DFT results

When an H atom (of a hydroxyl; nearest O at 0.974 and 2.02 Å; its O has Ga at 2.02 Å (which has 5 O), Zn at 2.07 Å (5 O), In at 2.23 Å (5 O)) at interstitial H (charge +1; as a hydroxyl; nearest metals Zn at 2.6 Å, Ga at 2.7 Å, In at 2.7 Å, Zn at 2.7 Å and Zn at 2.8 Å) in amorphous InGaZnO4 (cooled at 270 K/ps) is calculated with LAK on r2SCAN geometries (remark: such values missed their lab check, which had only other elements; a learned potential made the glass), the ²H QCC (C_Q) is 0.271 MHz and the quadrupolar asymmetry is 0.00.
We ran HSE06 on the N dopant at the O site of amorphous In-Ga-O with cation ratio In:Ga = 1:5 (at an O site originally bonded to Ga at 1.84 Å, Ga at 1.84 Å, Ga at 1.92 Å, Fermi level at the conduction band minimum, against ½N2 and ½O2) (remark: a learned potential made the glass; not checked against measurements, and a related check on crystals missed; one site in one model; includes a lasting rearrangement of the glass) and found that its formation energy at charge +1 is 5.17 eV.
We ran r2SCAN on cubic Mo (molybdenum) (Im-3m) (in shear on (110) along [1-11], other stresses relaxed) and found that its strain perpendicular to the slip plane at a shear strain of 1.4% is 0.0 %, its strain perpendicular to the slip plane at a shear strain of 3.5% is 0.1 %, its strain perpendicular to the slip plane at a shear strain of 7% is 0.5 %, its strain perpendicular to the slip plane at a shear strain of 10.5% is 1.1 %, its strain perpendicular to the slip plane at a shear strain of 14% is 1.8 % and its strain perpendicular to the slip plane at a shear strain of 17.5% is 2.6 %.
When loss of one H atom from adsorbed CH3CH2CH2C to the surface, forming CH3CH2CHC* and H*, on Al-terminated CuAl2(001) (θ phase) is calculated with r2SCAN+rVV10//rev-vdW-DF2 (remark: the same calculation in rev-vdW-DF2 missed its lab check; the surface itself rearranges), the activation energy (E_a) relative to the adsorbed reactant state is 1.25 eV.
We ran transition-state theory on optB88-vdW//r2SCAN+rVV10 (no better than guessing on published processes) on the initial uptake of MoCl5 after the inhibitor aniline (100 Pa; a full layer wherever it stays) on bare Mo(110) versus β-Si3N4(0001) with 6.0 OH and 6.0 NH per nm² (precursor at 10 Pa) (remark: r2SCAN+rVV10 missed its lab check on sticking probabilities; first steps on ideal surfaces, not a film's selectivity; the slab has a lower form; this approach missed its lab check on selectivity; uptake on hydroxylated Si3N4 may be too high) and found that its orders of magnitude in uptake-rate ratio, Mo(110) over hydroxylated Si3N4, at 550 °C is 2.2.
When a Hf atom (bonded to 6 O at 2.01 to 2.46 Å; 6.0 Å into the amorphous HfO2 from the interface) in a stack of amorphous HfO2 film on amorphous SiO2 is calculated with r2SCAN ΔSCF on HSE06 geometries (remark: atoms' shifts narrowly missed their lab check; one small model of the interface; the frozen core made Hf's shifts 21% too large in test molecules), the Hf 4f binding energy shift relative to the average inside the amorphous HfO2 is 0.18 eV.
When rutile TiO2 ((101) film strained 50% of the way to the lattice of RhO2, space group P21/c, the ideal rutile cell's axes) is calculated with r2SCAN+rVV10 (remark: this method missed its lab check; r2SCAN+rVV10 missed a lab check of how strain shifts anatase's soft mode; undoped rutile TiO2 comes out much too soft), the polar soft-mode frequency ω_SM along a is 114 cm⁻¹, the frequency of the soft mode polarized along b is 130 cm⁻¹, the wavenumber of the soft transverse optical phonon polarised along c is 114 cm⁻¹, the soft-mode fraction of the ionic dielectric constant along a is 0.63, the fractional soft-mode contribution to ε_ion along b is 0.96 and the fraction of the c-axis ionic permittivity due to the soft mode is 0.48.
We ran transition-state theory on PBE0-D3(BJ) on the gas-phase reaction GaH2(OEt) → GaH3 + MeCHO (remark: not checked against measurements; the saddle lies below the separated products) and found that its log10 k∞ (s⁻¹) at 200 °C is -0.4, its log10 k∞ (s⁻¹) at 300 °C is 2.0 and its log10 k∞ (s⁻¹) at 400 °C is 3.7.
We ran HSE06 on Ca on the Zn site in ZnO (zinc(II) oxide) and found that its Ca–O nearest-neighbour bond length for charge 0 is 2.16 Å and its distance of the Ca atom from the lattice site, charge 0 is 0.02 Å.
We ran r2SCAN on Al on Ni's site in amorphous Ni55W45 (mean over sites) (remark: not checked against measurements; a learned potential made the glass; only 1 site gave a value; sites were chosen for an easy hop of the host's atom) and found that its jump barrier into an adjacent nickel vacancy is 0.09 eV.
We ran CCSD(T)//ωB97X-D3(BJ) on the dissociative attachment process e + NbF2Cl → Cl⁻ + NbF2 in the gas phase (remark: not checked against measurements) and found that its 0 K thermochemical limit for the reaction is 0.81 eV.
When the reaction SiH2Cl2(g) → SiH2Cl* + Cl* (dissociative adsorption; the two halves go to facing atoms of two dimer rows) at whichever two nearby dimer atoms give the lowest path (bare Ge and bare Ge) on 2×1-reconstructed clean Ge(001) surface at +1.5% biaxial in-plane strain (2.64 nm² cell) is calculated with transition-state theory on rev-vdW-DF2//r2SCAN+rVV10 (remark: r2SCAN+rVV10 missed its lab check on barriers), the log10 of the gas-surface reaction rate in s⁻¹ per free site at a reactant gas pressure of 1 Torr and 300 °C is 3.9, the log10 of the gas-surface reaction rate in s⁻¹ per free site at a reactant gas pressure of 1 Torr and 400 °C is 3.5 and the log10 of the gas-surface reaction rate in s⁻¹ per free site at a reactant gas pressure of 1 Torr and 500 °C is 3.2.
When the reaction Ir(acac)2* + H* → Ir(acac)* + Hacac* on Ir(211) (Hacac: acetylacetone (enol), acac: acetylacetonate) is calculated with optB88-vdW//rev-vdW-DF2 (remark: the same calculation in rev-vdW-DF2 missed its lab check; the path may rise further; a lower path, on which other bonds change too, may exist; the barrier may be far too high, as the path may not begin at the reactant's lowest pose; only an estimate, as no saddle converged), the barrier height from the separately adsorbed reactants is 2.01 eV.
We ran r2SCAN on Gd on Li's site in ferroelectric LiTaO3 (R3c) and found that its number of unpaired spins in the +2 charge state (4f electrons not counted) is 0.0 and its number of unpaired spins in the +1 charge state (4f electrons not counted) is 1.
We ran r2SCAN ΔSCF on r2SCAN+rVV10 geometries on an F atom (bonded to 2 Al of the surface; one of 2 alike) of reacted NF3 (split into N (on Al and Ni) and 3 × F (on Al)) on bare NiAl(110) (coverage 1.08 per nm²) (remark: its lab check passed, but had no case like this; other products may be lower) and found that its F 1s core-electron binding energy (CEBE) from E_F on a scale anchored to one measured line is 685.11 eV.
We ran RPBE on rescaled rev-vdW-DF2 geometries on substitutional Rh at the Mo site 5.0 Å below the Si-terminated (112) surface of tetragonal MoSi2 (remark: the same calculation in rev-vdW-DF2 missed its lab check on pure metals) and found that its E_f(Rh_Mo) with respect to solid Rh and Mo is 0.45 eV.
When an In atom (neighbours O at 2.10, 2.11, 2.20 and 2.21 Å; H at 1.82 Å; nearest metal In at 3.24 Å; 1.82 Å from the defect) at an O vacancy holding one H (charge +1; as H on metal; the missing O was bonded to 1 In and 3 Zn; nearest metals Zn at 2.0 Å, Zn at 2.1 Å, Zn at 2.4 Å, In at 2.5 Å and In at 3.0 Å) in amorphous phase of In-Ga-Zn-O with 3:1:1 cation stoichiometry is calculated with HSE06 ΔSCF on r2SCAN geometries (remark: not checked against measurements; a learned potential made the glass; without the cell's charged background, about 0.2 eV higher per unit of positive charge), the In 3d core-level binding energy shift relative to the In average in the defect-free film is 0.26 eV.
We ran harmonic transition-state theory on r2SCAN+rVV10//rev-vdW-DF2 on CCHNCC* dissociation into CCHNC* and C* on Ni(111) (remark: the same calculation in rev-vdW-DF2 missed its lab check on barriers) and found that its base-10 logarithm of the forward reaction rate constant in s⁻¹ at 200 °C is -1.5, its base-10 logarithm of the forward reaction rate constant in s⁻¹ at 300 °C is 1.0, its base-10 logarithm of the forward reaction rate constant in s⁻¹ at 400 °C is 2.7 and its log₁₀(k_−1/s⁻¹), reverse step, per site with θ = 1 for each reacting adsorbate, T = 300 °C is 5.0.
When single Pt atom on bicrystalline freestanding monolayer h-BN, 21.8° tilt boundary, 5-7 ring structure with N-N bonds (where it lands from below) is calculated with r2SCAN+rVV10, the atoms-in-molecules (AIM) charge on Pt is 0.48 e, the local magnetic moment on the Pt atom from Hirshfeld partitioning is 0.00 μB, the net spin moment is 0 μB and the r_min(Pt–N) is 1.90 Å.
We ran ωB97M-V without VV10//ωB97X-D3(BJ) on gaseous Co(allyl)(CO)2 (name: (allyl)dicarbonylcobalt) (remark: not checked against measurements) and found that its rotationally averaged electronic polarisability in the static limit is 14.1 Å³.
We ran ωB97M-V//ωB97X-D3(BJ) on the gas-phase dissociative electron attachment e⁻ + TeH(iPr) → TeH⁻ + iPr (remark: not checked against measurements) and found that its 0 K thermochemical limit for the reaction is 0.03 eV.
When Nb on Hf's site in monoclinic HfO2 (P21/c) (charge +1, no free-carrier scattering, 1e20 defects/cm³, averaged over directions) is calculated with r2SCAN + T-matrix and Boltzmann transport (remark: this method missed its lab check on dopants that give free carriers; the defect's scattering is probably a little low; the host's anharmonic force constants fit less well than usual), the decrease in the lattice contribution to the thermal conductivity at 300 K is 4.6 % and the thermal resistivity increment ΔW (300 K) is 3.7 m K/kW.
We ran a collision-limit estimate on r2SCAN-D4//PBE0-D3(BJ) on the gas-phase reaction PCl2(NH2) → PCl2 + NH2 (remark: not checked against measurements) and found that its log10 of an upper bound on the high-pressure rate constant in s⁻¹ at 200 °C is -16.8, its log10 of an upper bound on the high-pressure rate constant in s⁻¹ at 300 °C is -10.8 and its log10 of an upper bound on the high-pressure rate constant in s⁻¹ at 400 °C is -6.5.
When the ligand transfer F* + AlCl(CH3)2 → Cl* + AlF(CH3)2, which hands Cl to a top Zr atom (originally bonded to 6 F) on (100) crystal plane of beta-phase ZrF4, as a surface (1.54 nm² cell) is calculated with HSE06-D3(BJ)//r2SCAN+rVV10 (remark: not checked against measurements), the reactant adsorption energy before reaction (negative means binding) is -1.70 eV, the reaction energy from the separated reactants to the separated products is 0.03 eV, the reaction energy before product desorption, relative to the separated reactants is -1.61 eV and the E_des of the gaseous product is 1.64 eV.